DFT results

AuCu3-type ScIn₃ [Pm3̄m, no. 221], neutral indium vacancy, calculated in a cell of 32 atoms by DFT-PBEsol => electronic density of states near the Fermi level (within about 0.4 eV) 0.442 states/eV per atom
Cu2 Ge2 La1 [I4/mmm, no. 139] by r²SCAN+SOC => electronic density of states near the Fermi level (within about 0.4 eV) 0.265 states/eV per atom
C15 ZrV₂ [Fd3̄m, no. 227] by DFT-PBEsol => electronic density of states near the Fermi level (within about 0.4 eV) 1.693 states/eV per atom
Cu2 S1 Se1 [P3m1, no. 156], antimony substitutional on selenium (site 3 of 3), dopant: Sb, 11.1% by DFT (LDA) => electronic density of states near the Fermi level (within about 0.4 eV) 0.351 states/eV per atom